With DFT (PBEsol), we obtain for the (100) surface of Cu$_{3}$Al$_{2}$ in C2/m (3.5 Å slab) a surface energy of 1.64 J/m2.